Computed values

formula & space group & case & functional & remark & result \\
\hline
MgO & Fm-3m & Fe on Mg's site, in its lowest form at each charge & DD-r2SCAN & not checked against measurements & trap level E_t − E_v (0/+) 4.20 eV; pressure coefficient of the energy separation from the VBM up to the (+1/0) level 10 meV/GPa; pressure coefficient of the depth of the (+1/0) charge transition level below the conduction band edge 55 meV/GPa \\
polar orthorhombic ZrO2 with Si substituting for 6.25% of the cations & - & stress-free, one quasi-random Zr30Si2O64 cell, lowest unconstrained path found for polarization reversal in 32 formula units & HSE06 on r2SCAN+rVV10 geometries & - & calculated band gap (at the transition state) 5.60 eV \\
wurtzite AlN with Ca on 8.33% of the cation sites and Si on 8.33% of the cation sites & - & (0001) film at -3% biaxial strain, one quasi-random Al40Ca4Si4N48 cell, single domain & r2SCAN+rVV10 & - & clamped-ion piezoelectric stress constant e33 -0.57 C m⁻²; internal-strain part of the piezoelectric stress constant e33 1.53 C m⁻²; elastic stiffness coefficient C33, clamped-ion contribution 508 GPa \\
atomic Si adsorbed on Si-terminated tetragonal MoSi2(112) & - & - & r2SCAN+rVV10//rev-vdW-DF2 & the same calculation in rev-vdW-DF2 missed its lab check & E_form using SiH4 gas and H2 gas as references -0.07 eV \\
Ni(tmeda)Cl adsorbed on Si-terminated NiSi2(111) & - & tmeda: tetramethylethylenediamine & RPBE//rev-vdW-DF2 & the same calculation in rev-vdW-DF2 missed its lab check & reaction energy of formation from solid nickel and the gases CH4, NH3, HCl and H2 6.22 eV \\
the aqueous oxidation of the Si-H bond of Si(NH2)3-H (a cluster model of hydrogen-rich nitride or polysilazane) by HO2⁻ & - & 3 further explicit waters, etchant at 1 mol/L, multistep oxidation & ωB97M-V/C-PCM//B3LYP-D4 & this method missed its lab check; probably too high, as this functional overestimates saddles with a long O-O bond & G(TS2) − G(separated reactants) for H–O bond making, Si–H and O–O bond breaking and H transfer at 25 °C 67.7 kJ/mol \\
gas-phase reaction NHCHCHNH → NHCHCN + H2 & - & - & optB88-vdW//PBE0-D3(BJ) & not checked against measurements & reaction enthalpy at 298 K 63.5 kJ/mol \\
amorphous multicomponent oxide with In, Ga and Zn cations in a mole ratio of 2:2:1 & - & In atom (bonded to 6 O; 3.58 Å from the defect) at interstitial H (charge -1; as H on metal; nearest metals In at 1.8 Å, In at 2.1 Å, Ga at 3.3 Å, Zn at 3.4 Å and In at 3.6 Å) & HSE06 on r2SCAN geometries & such values missed their lab check, which had only other elements; a learned potential made the glass; usually not the lowest form at this charge & ¹¹⁵In quadrupolar coupling constant C_Q -271 MHz \\
the gas-phase dissociative ionization e⁻ + HfH(NMe2) → HfH⁺ + NMe2 + 2 e⁻ & - & - & r2SCAN-D4//ωB97X-D3(BJ) & not checked against measurements; the spin-orbit correction may lower a closed shell slightly too much & 0 K thermochemical threshold energy 10.78 eV \\
tetragonal P42/nmc phase of HfO2 with 6.25% of its cations replaced by Sr, one adjacent cation plane after another along the c axis of the polar phase, and 3.12% of its O atoms removed for charge neutrality & - & stress-free, Hf30Sr2O62 cell & r2SCAN & not checked against measurements; the tetragonal cell is distorted, and is tetragonal only on average & minimum pseudocubic lattice parameter 5.111 Å; intermediate pseudocubic lattice constant 5.121 Å; longest pseudocubic lattice parameter 5.168 Å \\
tetragonal P42/nmc Hf0.5Zr0.5O2 with Al and P substituting 9.38% and 9.38% of the cations, respectively & - & stress-free, one quasi-random Hf13Zr13Al3P3O64 cell & r2SCAN+rVV10 & not checked against measurements; the tetragonal cell is distorted, and is tetragonal only on average & minimum pseudocubic lattice parameter 4.965 Å; intermediate pseudocubic lattice constant 5.091 Å; longest pseudocubic lattice parameter 5.170 Å \\
loss of one H atom from adsorbed RuHCl(CO)3 to the Ru(0001) surface, leaving RuCl(CO)3* and H* & - & - & rev-vdW-DF2 & this method puts whole depositions too far uphill; a ligand is bound by another atom than usual & reaction energy with each species adsorbed separately -0.58 eV \\
amorphous In-Ga mixed oxide with a molar In-to-Ga ratio of 2:1 & - & In atom (bonded to 5 O; to 6 O without the defect; 2.45 Å from the defect) at an O vacancy (charge 0; the missing O was bonded to 1 In and 2 Ga; nearest metals Ga at 2.0 Å, In at 2.1 Å, Ga at 2.3 Å, In at 2.4 Å and In at 3.2 Å) & LAK on r2SCAN geometries & such values missed their lab check, which had only other elements; a learned potential made the glass & ¹¹⁵In quadrupolar coupling constant C_Q -216 MHz \\
pristine InP(110) & - & surface P atom (bonded to 3 In, and to Ga of the adsorbate; 0.3 Å below the adsorbate-free surface's top heavy atom) beside reacted GaMe3 (split into C2H6Ga (on P) and CH3 (on In)), coverage 0.68 per nm² & r2SCAN+rVV10 & other products may be lower & shortest P–In bond length 2.53 Å; longest P–In bond length 2.67 Å; surface–adsorbate P–Ga bond length 2.31 Å \\
hydroxylated (0001) surface of α-Al2O3 with a bridging OH density of 15.3 nm⁻² & - & reaction OH* + EtSH → SEt* + H2O (surface group's replacement), 1.37 nm² cell & HSE06-D3(BJ)//r2SCAN+rVV10 & not checked against measurements & adsorption energy before reaction (negative if bound) -0.60 eV; reaction energy for the lowest-energy site found, between separated reactants and separated products 0.95 eV \\
gas-phase ligand exchange Pt(CH3)2(cod) + BH3 → PtH(CH3)(cod) + BH2CH3 & - & cod: 1,5-cyclooctadiene & transition-state theory with Eckart tunneling on PBE0-D3(BJ)//ωB97X-D3(BJ) & not checked against measurements; overstated, as the saddle lies below the reactants & decadic logarithm of the reaction rate constant in cm³ per molecule per second at 100 °C in the high-pressure limit -11.3; decadic logarithm of the reaction rate constant in cm³ per molecule per second at 200 °C in the high-pressure limit -11.8; decadic logarithm of the reaction rate constant in cm³ per molecule per second at 300 °C in the high-pressure limit -12.1; decadic logarithm of the reaction rate constant in cm³ per molecule per second at 400 °C in the high-pressure limit -12.3 \\
the gas-phase ion-pair formation e⁻ + SiMe2(iBu) → SiMe2⁻ + iBu⁺ (rearranged) + e⁻ & - & - & PBE0-D3(BJ)//ωB97X-D3(BJ) & not checked against measurements & 0 K thermochemical threshold energy 8.58 eV \\
TiN & Fm-3m & in compression along [100], other stresses relaxed & r2SCAN & past the first instability in r2SCAN & interatomic distance of the most elongated Ti-N neighbor pair at 14% strain in compression 2.185 Å; interatomic distance of the most elongated Ti-N neighbor pair at 16% strain in compression 2.199 Å; interatomic distance of the most elongated Ti-N neighbor pair at 18% strain in compression 2.219 Å; interatomic distance of the most elongated Ti-N neighbor pair at 20% strain in compression 2.235 Å; interatomic distance of the most elongated Ti-N neighbor pair at 22% strain in compression 2.253 Å; interatomic distance of the most elongated Ti-N neighbor pair at 24% strain in compression 2.278 Å \\
the product complex of the gas-phase reaction CoCp2 + Si(OH)4 → Co(OSi(OH)3)Cp + CpH & - & doublet; second reactant: a molecular model of a silanol, in a model with no Si-H; surface modeled: silica & PW6B95-D3(BJ)//ωB97X-D3(BJ) & not checked against measurements & enthalpy minus the summed enthalpies of the isolated reactants, all at 298 K 35.4 kJ/mol \\
clean Rh(111) surface & - & C atom (in C2H5Ga; bonded to 3 H and C) of reacted GaEt3 (split into C2H5Ga (on Rh) and 2 × C2H5 (on Rh)), coverage 1.01 per nm² & r2SCAN ΔSCF on r2SCAN+rVV10 geometries & not checked against measurements; other products may be lower; the hole is probably overscreened in this small cell; a charge-transfer final state, so the main line may lie higher & C 1s core-level shift vs. C bonded to 3 H and C in gaseous TEGa (adsorbate-free surface work function added) -0.36 eV; final-state (screening) part of the C 1s shift (relative to C bonded to 3 H and C in gaseous GaEt3, after adding the adsorbate-free surface's work function) -1.66 eV \\
Co–Tl pair (neutral atoms, isolated) & - & lowest electronic state found, positive if the Tl end is positive & scalar-relativistic r2SCAN & - & dipole moment μ at an interatomic distance of 0.35 Å -3.75 D; dipole moment μ at an interatomic distance of 0.4 Å -1.59 D; dipole moment μ at an interatomic distance of 0.45 Å 1.22 D; dipole moment μ at an interatomic distance of 0.5 Å 2.54 D; dipole moment μ at an interatomic distance of 0.6 Å 3.35 D; dipole moment μ at an interatomic distance of 0.7 Å 3.72 D \\
polar orthorhombic HfO2 with Si substituting for 3.12% of the cations & - & stress-free, one quasi-random Hf31SiO64 cell, uniform polarization reversal through the tetragonal structure & HSE06 on r2SCAN+rVV10 geometries & - & calculated band gap (at the transition state) 6.38 eV \\
amorphous Ga-Zn mixed oxide with a molar Ga-to-Zn ratio of 1:1 & - & Zn atom (neighbours O at 1.95, 1.97, 2.00 and 2.04 Å; nearest metal Ga at 2.97 Å; 2.4 Å from the defect) at an O vacancy holding one H (charge 0; as H on metal; the missing O was bonded to 2 Ga and 1 Zn; nearest metals Zn at 1.8 Å, Ga at 1.9 Å, Zn at 2.5 Å, Ga at 2.8 Å and Ga at 3.3 Å) & r2SCAN & a learned potential made the glass; this form is never the stable one in HSE06 & s contribution to the local spin moment in the PAW sphere 0.003 electrons; p-electron spin moment of the atom within its PAW sphere 0.002 electrons; d-orbital spin population in the atom's PAW sphere 0.002 electrons \\
hydroxylated monoclinic ZrO2(-111), with 4.5 bridging OH per nm² & - & reaction O-H* + InMe3 → O-InMe2* + CH4 (first ligand exchange), 1.33 nm² cell & HSE06-D3(BJ)//r2SCAN+rVV10 & not checked against measurements; includes a rearrangement of the surface & reactant adsorption energy (negative if bound) -1.52 eV \\